Computed values

According to r2SCAN, PbS5U2 (space group P2_1/c, No. 14) has an effective mass of electrons at an angle of 4° to the normal of the ab plane of 8.1 m₀, an effective electron mass in the b direction of 12 m₀ and an electron effective mass me* at 4° from a of 37 m₀.